Simulation summary

HSE06-D3(BJ)//r2SCAN+rVV10 gives bis(ethylcyclopentadienyl)ruthenium adsorbed on a full inhibitor layer of 2,2,6,6-tetramethyl-3,5-heptanedione (enol) (bound by Hthd + OH* → C11H19O2* + H2O; 1.4 per nm²), less one molecule per cell, on amorphous SiO2 with 4.1 OH per nm² (1.45 nm² cell) (remark: not checked against measurements; one patch of a glass that a learned potential made; the slab has a lower form) a molecular adsorption energy (negative if bound) of -1.08 eV.